First-principles data

LAK on r2SCAN geometries predicts that an H atom (neighbours In at 1.83 Å (which has 4 O), In at 2.10 Å (4 O); nearest O at 2.75 and 2.87 Å) at an O vacancy holding one H (charge +1; as H on metal; the missing O was bonded to 3 In; nearest metals In at 2.1 Å, In at 2.1 Å, In at 2.6 Å, In at 3.3 Å and Zn at 3.5 Å) in amorphous In-Ga-Zn oxide (In:Ga:Zn = 2:1:2) (remark: such values missed their lab check, which had only other elements; a learned potential made the glass) has a quadrupole coupling C_Q of ²H of 0.058 MHz and a field-gradient asymmetry η of 0.17.
r²SCAN predicts that an H atom (neighbours Ga at 1.56 Å (which has 3 O), Ga at 1.91 Å (3 O); nearest O at 2.48 and 2.50 Å; H at 2.08 Å) at an O vacancy holding two H (charge 0; as two H on metals; the missing O was bonded to 2 In and 2 Ga; nearest metals Ga at 1.7 Å, Ga at 2.2 Å, In at 2.4 Å, In at 2.4 Å and Zn at 3.6 Å) in amorphous multicomponent oxide with In, Ga and Zn cations in a mole ratio of 4:2:3 (remark: such values missed their lab check, which had only other elements; a learned potential made the glass) has a quadrupole coupling C_Q of ²H of 0.084 MHz and a field-gradient asymmetry η of 0.19.
HSE06 on r2SCAN geometries predicts that an H atom (neighbours Ga at 1.57 Å (which has 3 O); nearest O at 2.72 and 2.80 Å) at an O vacancy holding one H (charge -1; as H on metal; the missing O was bonded to 2 Ga and 2 Zn; nearest metals Ga at 1.8 Å, Zn at 2.5 Å, Ga at 2.9 Å, In at 3.3 Å and Zn at 3.5 Å) in low-density amorphous InGaZnO4 (5.24 g/cm³) (remark: such values missed their lab check, which had only other elements; a learned potential made the glass; it may ionize in a larger cell; metals trap two of the electrons, and in HSE06 such forms are almost never as stable as charge +1; includes a lasting rearrangement of the glass) has a quadrupole coupling C_Q of ²H of 0.074 MHz and a field-gradient asymmetry η of 0.02.
HSE06 on r2SCAN geometries predicts that an H atom (neighbours Zn at 1.75 Å (which has 3 O), In at 1.90 Å (4 O); nearest O at 2.97 and 2.99 Å) at an O vacancy holding one H (charge +1; as H on metal; the missing O was bonded to 2 In and 2 Zn; nearest metals Zn at 1.9 Å, In at 2.1 Å, In at 2.5 Å, Zn at 3.0 Å and Ga at 3.4 Å) in amorphous multicomponent oxide with In, Ga and Zn cations in a mole ratio of 1:1:2 (remark: such values missed their lab check, which had only other elements; a learned potential made the glass) has a quadrupole coupling C_Q of ²H of 0.048 MHz and a field-gradient asymmetry η of 0.56.
LAK on r2SCAN geometries predicts that an H atom (neighbours Zn at 1.56 Å (which has 3 O); nearest O at 2.75 and 2.85 Å) at interstitial H (charge -1; as H on metal; nearest metals Zn at 1.6 Å, Zn at 2.7 Å, Zn at 2.8 Å, Zn at 3.0 Å and Zn at 3.2 Å) in a-GaZnO (Ga:Zn = 1:5) (remark: such values missed their lab check, which had only other elements; a learned potential made the glass; usually not the lowest form at this charge; includes a lasting rearrangement of the glass) has a quadrupole coupling C_Q of ²H of 0.069 MHz and a field-gradient asymmetry η of 0.03.
r²SCAN predicts that an H atom (neighbours Ga at 1.58 Å (which has 4 O); nearest O at 2.46 and 2.58 Å) at interstitial H (charge -1; as H on metal; nearest metals Ga at 1.6 Å, Ga at 2.5 Å, Ga at 2.6 Å, Ga at 2.8 Å and Ga at 3.7 Å) in amorphous Ga2O3 (remark: such values missed their lab check, which had only other elements; a learned potential made the glass; usually not the lowest form at this charge; includes a lasting rearrangement of the glass) has a quadrupole coupling C_Q of ²H of 0.064 MHz and a field-gradient asymmetry η of 0.09.
HSE06 on r2SCAN geometries gives an H atom (of a hydroxyl; nearest O at 0.971 and 2.24 Å; its O has Ga at 1.90 Å (which has 4 O), Ga at 1.97 Å (5 O)) at interstitial H (charge +1; as a hydroxyl; nearest metals Ga at 2.4 Å, Ga at 2.4 Å, Zn at 2.4 Å, Ga at 2.7 Å and Zn at 2.8 Å) in amorphous multicomponent oxide with In, Ga and Zn cations in a mole ratio of 1:2:1 (remark: such values missed their lab check, which had only other elements; a learned potential made the glass) a quadrupole coupling C_Q of ²H of 0.280 MHz and a field-gradient asymmetry η of 0.06.
LAK on r2SCAN geometries gives an H atom (neighbours Ga at 1.69 Å (which has 3 O), Zn at 1.75 Å (3 O); nearest O at 2.77 and 2.88 Å) at an O vacancy holding two H (charge +2; as one H on metal and a hydroxyl; the missing O was bonded to 1 Ga and 2 Zn; nearest metals Ga at 1.8 Å, Zn at 1.9 Å, Zn at 2.9 Å, Ga at 3.3 Å and Zn at 3.4 Å) in amorphous multicomponent oxide with In, Ga and Zn cations in a mole ratio of 1:1:4 (remark: such values missed their lab check, which had only other elements; a learned potential made the glass) a quadrupole coupling C_Q of ²H of 0.062 MHz and a field-gradient asymmetry η of 0.37.
r²SCAN gives an H atom (neighbours In at 1.81 Å (which has 4 O), In at 1.94 Å (5 O); nearest O at 2.56 and 2.64 Å) at an O vacancy holding two H (charge +2; as one H on metal and a hydroxyl; the missing O was bonded to 3 In; nearest metals In at 1.9 Å, In at 2.1 Å, In at 2.3 Å, In at 3.1 Å and Ga at 3.3 Å) in amorphous multicomponent oxide with In, Ga and Zn cations in a mole ratio of 2:1:1 (remark: such values missed their lab check, which had only other elements; a learned potential made the glass) a quadrupole coupling C_Q of ²H of 0.061 MHz and a field-gradient asymmetry η of 0.23.
HSE06 on r2SCAN geometries gives an H atom (neighbours Ga at 1.55 Å (which has 3 O), Zn at 1.93 Å (4 O), Zn at 2.15 Å (4 O); nearest O at 2.33 and 2.37 Å) at an O vacancy holding one H (charge -1; as H on metal; the missing O was bonded to 2 Ga and 2 Zn; nearest metals Ga at 1.4 Å, Ga at 1.7 Å, Ga at 2.1 Å, Ga at 3.0 Å and Ga at 3.6 Å) in amorphous Ga-Zn oxide (Ga:Zn = 5:1) (remark: such values missed their lab check, which had only other elements; a learned potential made the glass; metals trap two of the electrons, and in HSE06 such forms are almost never as stable as charge +1) a quadrupole coupling C_Q of ²H of 0.085 MHz and a field-gradient asymmetry η of 0.26.
LAK on r2SCAN geometries predicts that an H atom (neighbours In at 1.73 Å (which has 4 O), Zn at 2.00 Å (4 O); nearest O at 2.29 and 2.77 Å) at an O vacancy holding one H (charge -1; as H on metal; the missing O was bonded to 1 In and 2 Zn; nearest metals Zn at 1.8 Å, In at 2.1 Å, Zn at 2.8 Å, Zn at 2.8 Å and Zn at 3.0 Å) in amorphous multicomponent oxide with In, Ga and Zn cations in a mole ratio of 1:3:6 (remark: such values missed their lab check, which had only other elements; a learned potential made the glass; it may ionize in a larger cell; metals trap two of the electrons, and in HSE06 such forms are almost never as stable as charge +1) has a quadrupole coupling C_Q of ²H of 0.060 MHz and a field-gradient asymmetry η of 0.17.
LAK on r2SCAN geometries predicts that an H atom (neighbours Zn at 1.67 Å (which has 4 O), In at 1.81 Å (5 O); nearest O at 2.48 and 2.73 Å) at an O vacancy holding one H (charge -1; as H on metal; the missing O was bonded to 2 In, 1 Ga and 1 Zn; nearest metals Ga at 1.9 Å, Zn at 1.9 Å, In at 2.1 Å, In at 2.3 Å and In at 3.7 Å) in amorphous In-Ga-Zn oxide (In:Ga:Zn = 3:1:2) (remark: such values missed their lab check, which had only other elements; a learned potential made the glass; metals trap two of the electrons, and in HSE06 such forms are almost never as stable as charge +1) has a quadrupole coupling C_Q of ²H of 0.086 MHz and a field-gradient asymmetry η of 0.14.
LAK on r2SCAN geometries gives an H atom (neighbours Zn at 1.77 Å (which has 4 O), In at 1.95 Å (5 O), In at 2.29 Å (5 O); nearest O at 2.77 and 2.81 Å) at an O vacancy holding one H (charge +1; as H on metal; the missing O was bonded to 2 In and 1 Zn; nearest metals Zn at 1.8 Å, In at 2.0 Å, In at 2.3 Å, In at 3.3 Å and Zn at 3.5 Å) in amorphous In-Ga-Zn oxide (In:Ga:Zn = 2:1:3) (remark: such values missed their lab check, which had only other elements; a learned potential made the glass) a quadrupole coupling C_Q of ²H of -0.037 MHz and a field-gradient asymmetry η of 0.74.
HSE06 on r2SCAN geometries gives an H atom (of a hydroxyl; nearest O at 0.980 and 1.88 Å; its O has In at 2.13 Å (which has 6 O), In at 2.17 Å (6 O)) at interstitial H (charge +1; as a hydroxyl; nearest metals Ga at 2.4 Å, In at 2.5 Å, Ga at 2.6 Å, In at 2.7 Å and Ga at 2.8 Å) in a-InGaO (In:Ga = 1:2) (remark: such values missed their lab check, which had only other elements; a learned potential made the glass) a quadrupole coupling C_Q of ²H of 0.245 MHz and a field-gradient asymmetry η of 0.08.
LAK on r2SCAN geometries gives an H atom (neighbours Ga at 1.72 Å (which has 3 O), In at 1.83 Å (4 O); nearest O at 2.65 and 2.75 Å) at an O vacancy holding one H (charge -1; as H on metal; the missing O was bonded to 2 In, 1 Ga and 1 Zn; nearest metals Ga at 1.8 Å, In at 1.9 Å, Zn at 2.6 Å, In at 3.0 Å and Ga at 3.6 Å) in amorphous multicomponent oxide with In, Ga and Zn cations in a mole ratio of 1:3:2 (remark: such values missed their lab check, which had only other elements; a learned potential made the glass; it may ionize in a larger cell; metals trap two of the electrons, and in HSE06 such forms are almost never as stable as charge +1) a quadrupole coupling C_Q of ²H of 0.067 MHz and a field-gradient asymmetry η of 0.35.
r²SCAN gives an H atom (neighbours Ga at 1.63 Å (which has 4 O), Zn at 1.70 Å (3 O); nearest O at 2.51 and 2.57 Å) at an O vacancy holding two H (charge 0; as two H on metals; the missing O was bonded to 1 In and 2 Ga; nearest metals Ga at 1.8 Å, In at 2.1 Å, Ga at 2.5 Å, Zn at 3.3 Å and Ga at 3.4 Å) in amorphous In-Ga-Zn oxide (In:Ga:Zn = 2:3:1) (remark: such values missed their lab check, which had only other elements; a learned potential made the glass) a quadrupole coupling C_Q of ²H of 0.090 MHz and a field-gradient asymmetry η of 0.09.